Calculations on Rh1 Ru1 Sn1 Zn1 (F$\bar{4}$3m, #216) with DFT (r2SCAN) yield a density of electronic states g(E) within roughly 0.4 eV on either side of the Fermi level of 0.321 states/eV per atom.
With DFT-PBEsol, we obtain for the As$_{\mathrm{Ge}}$ defect in Ge1 Pt1 Sn1 (F$\bar{4}$3m, #216) (on 1 of 8 sublattice sites) a density of electronic states g(E) within roughly 0.4 eV on either side of the Fermi level of 0.444 states/eV per atom.